First-principles data

NiPdZn2As2 (P-4m2, no. 115) by PET-OMat-S (machine-learned potential) → K0 103 GPa
NbV2Si (Ama2, no. 40) by HISS → computed band-gap energy 0.00 eV
V2GaC (P63/mmc, no. 194), -1.5% (0001) biaxial strain by DFT (PBEsol) (remark: without LO-TO splitting) → highest Γ-point phonon frequency 740 1/cm
Al5P4Sb (I-4), -1.5% biaxial strain in the (001) plane by r2SCAN meta-GGA → mean atomic volume 21.7 Å^3/atom
Fr2KI3 (P-3m1, no. 164) by r2SCAN+D3(BJ) → mean atomic volume 54.4 Å^3/atom
Sr4Cu2N (I4/mmm) by PET-OMat-S (machine-learned potential) → K0 31 GPa
Cu3GeS4 (I-42m) by SOGGA → density of states within about 0.2 eV of the Fermi energy 0.524 states/eV per atom
MgB2C2 (Pnnm, no. 58), pressure: 10 GPa by PET-MAD-S 1.6 (machine-learned potential) → average κL at room temperature 58.23 W/m-K, average κL at room temperature (isotopically pure) 66.39 W/m-K
Zr3SSe5 (P3m1) by GFN1-xTB (tight binding) (remark: doubtful: it relaxed to a cell whose proportions differ from the given one's by over 8%) → mean atomic volume 24.0 Å^3/atom
MoIrNiZn (I-4m2, no. 119) by SevenNet-l3i5 (machine-learned potential) → shear modulus (VRH average) 56.58 GPa, VRH-averaged elastic modulus E 155.3 GPa, C11 219.4 GPa, C12 177.1 GPa, C13 193.1 GPa, C33 295.1 GPa
CuAl3P2S2 (P-4m2, no. 115) by r2SCAN meta-GGA → calculated density 2.889 g cm⁻³, average nearest-neighbour interatomic distance 2.321 Å, length of lattice vector a 3.808 Å, cell length c 10.73 Å, Al-site bond length averaged over the 4 nearest neighbours 2.336 Å
Ag2Sb2O7 (C2/m, no. 12) by PBEsol+D3(BJ) → density of states within about 0.4 eV of the Fermi energy 0.326 states/eV per atom
MgBeZn4Te6 (P3m1, no. 156) by r2SCAN meta-GGA → electron effective mass 0.14 m₀
In3N2 (R-3m, no. 166) by DFT-LDA → mean atomic volume 14.8 Å^3/atom
W2MnRu (Fm-3m, no. 225) by DFT-LDA (remark: doubtful) → average electron speed at the Fermi level 2.897 10⁵ m/s
ZnBiI (Cmcm), -1.6% uniaxial strain along [001] by r2SCAN+D3(BJ)-ATM → mean atomic volume 35.9 Å^3/atom
ScInZnSe3 (Cmcm, no. 63), +1% (010) biaxial strain by DFT (PBEsol) → computed smallest valence-to-conduction band gap at the same k-point 1.099 eV
BeAgVO4 (I-4, no. 82) by DFT (PBEsol) (remark: doubtful) → reciprocal of the direction-averaged inverse hole effective mass 2.332 m₀
Mg2AlNbO6 (Fm-3m, no. 225) by HSE06 hybrid DFT → mean atomic volume 10.7 Å^3/atom
Co3AlGa2 (P-3m1, no. 164) by r2SCAN meta-GGA → calculated density 8.333 g cm⁻³, average nearest-neighbour interatomic distance 2.446 Å, length of lattice vector a 4.009 Å, cell length c 4.914 Å, average distance from Al to its 8 nearest neighbors 2.458 Å, average distance from Ga to its 8 nearest neighbors 2.455 Å
Zr3S3Se2Te (P3m1), -1.6% biaxial strain in the (0001) plane by rVV10 → computed band-gap energy 0.00 eV
Ba2Zn3 (Immm, no. 71), fixed Ca2Zn3 cell by r2SCAN meta-GGA → intrinsic resistivity at 300 K 63.0 micro-ohm cm
AuAlS2 (R-3m) by PET-OMat-S+D3(BJ) (machine-learned potential) → wavenumber of the lowest-lying optical phonon at the Brillouin zone centre (negative if imaginary) 73.49 1/cm
SrSn4Se5 (Immm), -1% uniaxial strain along [010] by HSE06 hybrid DFT → computed smallest valence-to-conduction band gap at the same k-point 0.508 eV